DFT results

According to r²SCAN, Sc₂Pt₄Al₃ (space group Cmce) has an interband ε2 (0.5 eV) of 61, an interband ε2 (0.75 eV) of 60, an interband ε2 (1 eV) of 37, an interband ε2 (1.25 eV) of 28, an interband ε2 (1.5 eV) of 24 and an interband ε2 (2 eV) of 17.
At the r²SCAN level, Co₂PdSe₄ (space group Fd3̄m) shows an interband ε2 (0.5 eV) of 47, an interband ε2 (0.75 eV) of 31, an interband ε2 (1 eV) of 11, an interband ε2 (1.25 eV) of 14, an interband ε2 (1.5 eV) of 18 and an interband ε2 (2 eV) of 18.
According to r²SCAN, Ba₂In₆Ga₃ (space group P6̄2m) has an interband ε2 (0.5 eV) of 46, an interband ε2 (0.75 eV) of 54, an interband ε2 (1 eV) of 44, an interband ε2 (1.25 eV) of 36, an interband ε2 (1.5 eV) of 32 and an interband ε2 (2 eV) of 32.
According to r²SCAN, SmNiSi₃ (space group Cmmm) has an interband ε2 (3 eV) of 16 and an interband ε2 (5 eV) of 12.
According to r²SCAN, Sr₂MgPd₄Si₃ (space group P4̄m2) has an interband ε2 (0.5 eV) of 80, an interband ε2 (0.75 eV) of 45, an interband ε2 (1 eV) of 29, an interband ε2 (1.25 eV) of 20, an interband ε2 (1.5 eV) of 17 and an interband ε2 (2 eV) of 10.
At the r²SCAN level, SrRhZnIn (space group R3m) shows an interband ε2 (0.5 eV) of 28, an interband ε2 (0.75 eV) of 83, an interband ε2 (1 eV) of 43, an interband ε2 (1.25 eV) of 31, an interband ε2 (1.5 eV) of 22 and an interband ε2 (2 eV) of 14.
According to r²SCAN, Sc2Ga3Al (space group P63/mmc) has an interband ε2 (3 eV) of 21 and an interband ε2 (5 eV) of 10.
According to r²SCAN, Ba₃Cu₄Si₄ (space group C2/m) has an interband ε2 (0.5 eV) of 51, an interband ε2 (0.75 eV) of 30, an interband ε2 (1 eV) of 27, an interband ε2 (1.25 eV) of 16, an interband ε2 (1.5 eV) of 15 and an interband ε2 (2 eV) of 11.
According to r²SCAN, SrPtAgGa2 (space group P4/nmm) has an interband ε2 (3 eV) of 5.1 and an interband ε2 (5 eV) of 4.9.
At the r²SCAN level, SrPt₂Al₂ (space group P4/nmm) shows an interband ε2 (0.5 eV) of 90, an interband ε2 (0.75 eV) of 58, an interband ε2 (1 eV) of 32, an interband ε2 (1.25 eV) of 27, an interband ε2 (1.5 eV) of 19 and an interband ε2 (2 eV) of 13.
According to r²SCAN, SrCuIn₂ (space group Cmcm) has an interband ε2 (3 eV) of 14 and an interband ε2 (5 eV) of 4.3.
At the r2SCAN+rVV10 level, Ba2LaIn2Sb4 (space group C2/m) shows an interband ε2 (3 eV) of 16 and an interband ε2 (5 eV) of 8.2.